DFT results

DFT (r2SCAN) gives 4H-silicon carbide (initial structure: P63mc) (remark: doubtful: it includes the strain energy of another functional's geometry) a ΔE (vs. R3m phase) of 0.20 meV/atom.